Compound, Space group, Method, net magnetic moment μ [μB/atom]
Zr, R-3m, r2SCAN+D4, 0.0
LiMgPdAgSb2, Pmm2, r2SCAN+rVV10, 0.0
ordered Ge0.625Si0.375SeS, P222, HSEsol, 0.0
Ge3Te2Se, Pnma, r2SCAN+rVV10, 0.0